{"compound": "Na2TlTbCl6", "space_group": "R3, #146", "method": "HSE06", "remark": "4f levels left out", "calculated band gap with SOC [eV]": 5.06, "calculated smallest same-k valence-to-conduction gap with SOC [eV]": 5.09}
{"compound": "Y2RhIr3", "space_group": "R-3m, #166", "method": "r²SCAN", "modulus of the iridium nuclear quadrupole coupling e²Qq/h [MHz]": 407, "frequency of the uppermost Ir NQR line [MHz]": 204}
{"compound": "Ag(111) bonded to LaOBr(001)", "method": "r2SCAN+rVV10", "metal–substrate distance [angstrom]": 3.06}
{"compound": "Ca2AuGa3", "space_group": "Cm, #8", "method": "r²SCAN", "gold electric field gradient (V_zz) [×10²¹ V/m²]": 21.0, "EFG asymmetry parameter η at the Au site": 0.13, "modulus of the gold nuclear quadrupole coupling e²Qq/h [MHz]": 278, "frequency of the uppermost Au NQR line [MHz]": 139}
{"compound": "KLaHgSe3", "space_group": "Cmcm, #63", "method": "r2SCAN+rVV10", "mercury electric field gradient (V_zz) [×10²¹ V/m²]": -18.9, "EFG asymmetry parameter η at the Hg site": 0.33, "modulus of the mercury nuclear quadrupole coupling e²Qq/h [MHz]": 177, "frequency of the uppermost Hg NQR line [MHz]": 90.2}
{"compound": "La3Pd3Pt", "space_group": "Imm2, #44", "method": "r²SCAN", "platinum electric field gradient (V_zz) [×10²¹ V/m²]": 27.9, "EFG asymmetry parameter η at the Pt site": 0.53}
{"compound": "TlTi2F7", "space_group": "Cmmm, #65", "method": "r2SCAN+U", "ΔE_hull [meV/atom]": 16}
{"compound": "Tl2U3SbO12", "space_group": "C2/m", "method": "r2SCAN+U", "ΔE_hull [meV/atom]": 36}
{"compound": "Zr4PtSi", "space_group": "P4/mcc, #124", "method": "r²SCAN", "magnetic moment [μB/atom]": 0.0}
{"compound": "RbPbNpCl6", "space_group": "P-31c, #163", "method": "r2SCAN+rVV10", "calculated band gap with SOC [eV]": 1.67}
{"compound": "VIrSi", "space_group": "Pnma, #62", "method": "r²SCAN", "Néel point [K]": 410, "mean-field critical temperature [K]": 602, "max. magnon speed [km s⁻¹]": 53, "slowest magnon speed [km s⁻¹]": 23}
{"compound": "Sr2MgAl2", "space_group": "Immm, #71", "method": "r²SCAN", "modulus of the magnesium nuclear quadrupole coupling e²Qq/h [MHz]": 9.03, "frequency of the uppermost Mg NQR line [MHz]": 2.70, "aluminum electric field gradient (V_zz) [×10²¹ V/m²]": 1.16, "EFG asymmetry parameter η at the Al site": 0.87, "modulus of the aluminum nuclear quadrupole coupling e²Qq/h [MHz]": 4.10, "frequency of the uppermost Al NQR line [MHz]": 1.11}